Task: estimate the DFT (PBE) result for a (1 0 0) slab of Ca<sub>2</sub>Au<sub>2</sub>Pb [P4/mbm, No. 127] (7.8 Å thick) (remark: doubtful: it includes the strain energy of another functional's geometry).
Answer: surface energy σ 0.72 J m-2

Task: estimate the DFT (PBEsol) result for Y<sub>2</sub>ScAlGa<sub>4</sub>N<sub>8</sub> [C2/m, No. 12].
Answer: volume 10.9 Å^3/atom

Q: What does DFT (PBEsol) give for a (10-10) slab of AuCuSb<sub>2</sub> [P-3m1, No. 164] (3.7 Å thick)?
A: The WF is 3.95 eV.

Task: estimate the DFT (r2SCAN) result for a (1 1 0) slab of chalcopyrite copper gallium sulfide (11.3 Å thick) (remark: doubtful).
Answer: smallest interatomic separation 2.168 angstrom